Calculated properties

We ran r²SCAN+rVV10 on a surface O atom (bonded to H and 2 Hf; 0.3 Å below the adsorbate-free surface's top heavy atom) beside intact adsorbed NMe3 on hydroxylated (-111) surface of monoclinic HfO2 with 2.3 terminal and 2.3 bridging OH groups per nm² (coverage 0.76 per nm²) and found that its bond length O-H is 0.96 Å, its shortest bond length O-Hf is 2.21 Å and its longest bond length O-Hf is 2.30 Å.
We ran r²SCAN+rVV10 on an O atom (in Cl3HHfInO2; bonded to H and In; accepting an H bond from O) of the adsorbed product of the step In-O-H* + HfCl4 → In-O-HfCl3* + HCl (earlier: InMe3 binds at O-H and loses Me as CH4, then H2O replaces the grafted group's Me with OH, releasing CH4 (twice)) on silanol-terminated SiO2 (α-cristobalite, (101) face) with 4.9 single ≡Si–OH sites per nm² (coverage 0.61 per nm²) (remark: the product may have lower forms) and found that its bond length O-H is 0.96 Å, its bond length O-In is 1.99 Å, its hydrogen-bond length from H to its acceptor (accepted from O) is 1.70 Å and its height above the adsorbate-free surface's top heavy atom is 1.7 Å.
When a surface O atom (bonded to H and 2 Al; donating an H bond to O; 2.5 Å below the adsorbate-free surface's top heavy atom) beside intact adsorbed GaMe3 on amorphous Al2O3 with 7.2 OH groups/nm² (coverage 0.90 per nm²) is calculated with r²SCAN+rVV10 (remark: one small patch, and a learned potential made the glass; the surface is metastable, as it has a lower form; a bond of the surface opens), the bond length O-H is 1.02 Å, the shortest bond length O-Al is 1.79 Å, the longest bond length O-Al is 1.80 Å and the hydrogen-bond length from H to its acceptor (donated to O) is 1.61 Å.